Computed values

Crystal  Space group  System  Theory  Result
CS₁₄  R3̄m  at 3 GPa  DFT-LDA  calculated band gap 1.85 eV
Mg₃Sc₂O₆  R3m  -  DFT (PBEsol)  hole mass (harmonic mean over directions) 1.316 m_e; shear modulus (Hill average) 56.74 GPa; Young's modulus (Hill average) 149.9 GPa; elastic constant C11 234.7 GPa; elastic constant C12 135.6 GPa